1. GdKGeS4 [No. 4]: r2SCAN+rVV10 (remark: the magnetic order is undecided) maximum on-site magnetic moment 6.98 μB, μ_0M_s 0.00 T, energetic preference for ferromagnetism over the lowest-lying alternative ordering 0.0 meV per magnetic atom
2. Cs2S [No. 136]: r2SCAN+rVV10 calculated direct gap Eg^dir 1.35 eV
3. Ba2AsCl [No. 62]: r²SCAN net magnetization 0.00 μ_B/atom
4. Fe2Co2Li3O8 [No. 12]: r2SCAN+U maximum on-site magnetic moment 4.00 μB, μ_0M_s 0.77 T
5. Si3O4F4 [No. 122]: r²SCAN average volume per atom 16.5 Å3/atom
6. CuSrTeF [No. 129]: HSE average volume per atom 21.0 Å3/atom
7. W3RbTe3 [No. 176], without spin polarization: r2SCAN+rVV10 theoretical density 8.72 g/cm3, energy of cohesion 5.18 eV atom⁻¹, density of states at the Fermi energy 0.154 per eV per atom
8. Er2SrBaSe3S2 [No. 36]: GGA-PBE theoretical density 5.56 g/cm3
9. Pd4La3Si4 [No. 71]: r²SCAN average volume per atom 20.5 Å3/atom
10. HfHgCu2Te4 [No. 28]: HSEsol calculated direct gap Eg^dir 1.86 eV, calculated electronic band gap Eg with SOC included 1.79 eV, theoretical density 7.31 g/cm3, E_hull (compound itself excluded from the hull) 38 meV/atom
11. Re4LiNa3O16 [No. 215]: HSE net magnetization 0.00 μ_B/atom
12. Mg2PbO4 [No. 74]: r²SCAN E_form -2.09 eV atom⁻¹
13. BeP2O6 [No. 5]: r²SCAN E_form -2.46 eV atom⁻¹
14. Ba2NiNbO6 [R-3m]: PBE+U theoretical density 6.06 g/cm3
15. CuSrBa3O5 [No. 44]: r²SCAN average volume per atom 18.0 Å3/atom
16. imiterite (HgAg2S2) [No. 14]: HSE calculated direct gap Eg^dir 1.46 eV